Calculated properties

formula	symmetry	system	theory	surface formation energy [J m-2]
Pd2NiAu	R-3m	(11-20) surface, 8.3 Å film	r2SCAN	1.63
Ba4Au3	R-3m	(0001) surface, 9.1 Å film	PET-OMat-S (machine-learned potential)	0.19
Ni2 Si2 Ti1 W1	P21/m	(100)-oriented surface, 12.1 Å slab	PBEsol	2.94
Cu1 Mo1 Ti2	P4/mmm	(110)-oriented surface, 8.9 Å slab	r2SCAN	2.18